Computed values

Crystal, Space group, Case, Functional, Minimum Be-Be distance [Å]
Be, P63/mmc, "(01-12) surface, 15.8 Å slab, cut between atomic planes 0.44 Å apart, reconstructed in a cell of 2.26 × 10.60 Å, for the Be atom 0.23 Å below the outermost atom", r²SCAN, 2.176